Calculated properties

Q: What does r2SCAN give for triclinic copper oxide Cu<sub>3</sub>O<sub>4</sub> [#2]?
A: The ρ is 5.29 g/cm³, the formation energy with respect to competing phases is 69 meV/atom, the atomization energy per atom is 3.89 eV atom⁻¹ and the density of states at the Fermi level is 0.21 per eV per atom.

Q: What does r2SCAN give for Bi5Ir3Mo12O48 [P1]?
A: The ρ is 4.58 g/cm³ and the atomization energy per atom is 5.28 eV atom⁻¹.

Task: estimate the r²SCAN+rVV10 result for orthorhombic Ga<sub>3</sub>Te<sub>2</sub>Se [#63].
Answer: ρ 5.29 g/cm³ and atomization energy per atom 3.29 eV atom⁻¹

Q: What does r2SCAN give for CaPd2O5 [Cmcm]?
A: The ρ is 5.95 g/cm³, the formation energy with respect to competing phases is 79 meV/atom and the atomization energy per atom is 4.23 eV atom⁻¹.

Q: What does r2SCAN give for cubic tin sulfide SnS [#198]?
A: The ρ is 4.54 g/cm³, the formation energy with respect to competing phases is 38 meV/atom and the atomization energy per atom is 3.56 eV atom⁻¹.
In experiments on SnS (Pnma), the cohesive energy is 3.53 eV per atom (heats of formation). In experiments on SnS (orthorhombic, Pnma), the density is 5.08 g/cm³.

Task: estimate the r2SCAN result for monoclinic PrSr<sub>2</sub>SbO<sub>6</sub> [#14].
Answer: ρ 5.92 g/cm³ and formation energy with respect to competing phases -17 meV/atom
In experiments on PrSr2SbO6 (tetragonal), the density is 6.02 g/cm³.

Task: estimate the r²SCAN+rVV10 result for rhombohedral praseodymium phosphide Pr<sub>3</sub>P<sub>2</sub> [#166].
Answer: ρ 5.40 g/cm³, formation energy with respect to competing phases 38 meV/atom and density of states at the Fermi level 0.33 per eV per atom

Q: What does r2SCAN give for orthorhombic vanadium tungsten cobalt boride VW<sub>2</sub>CoB<sub>3</sub> [#63]?
A: The ρ is 12.31 g/cm³, the formation energy with respect to competing phases is 6 meV/atom, the atomization energy per atom is 6.82 eV atom⁻¹ and the density of states at the Fermi level is 0.50 per eV per atom.